First-principles data

| Crystal | System | Method | Remark | Computed thin-slab E$_g$ including surface states prior to reaction [eV] | Slab HOMO energy vs. vacuum before reaction [eV] | Lowest unoccupied energy level of the starting slab with respect to vacuum [eV] | Computed band gap of the thin slab after the reaction step (surface states included, any gas-phase product removed) [eV] | E$_{HOMO}$ − E$_{vac}$ of the slab after the reaction step with any gaseous product removed [eV] | E$_{LUMO}$ − E$_{vac}$ of the slab after reaction, with any gaseous byproduct removed [eV] |
|---|---|---|---|---|---|---|---|---|---|
| α-cristobalite SiO$_2$(101) slab with 4.9 single Si–OH groups per square nanometer of surface | reaction Y-O-H* + SiCl4 → Y-O-SiCl3* + HCl (next cycle's ligand exchange; following O-H* + YCp3 → O-Y(C5H5)2* + CpH and then O-Y(C5H5)2* + H2O → O-Y(C5H5)(OH)* + CpH and then O-Y(C5H5)(OH)* + H2O → O-Y(OH)2* + CpH; the grafted Y is bonded to three O and one OH of the surface), simulation cell of area 1.63 nm² | HSE06-D3(BJ)//r²SCAN+rVV10 | a surface group had already gained or lost an atom, unlike in the equation; the starting fragment isn't quite the equation's | 6.60 | -7.75 | -1.15 | 7.01 | -8.36 | -1.35 |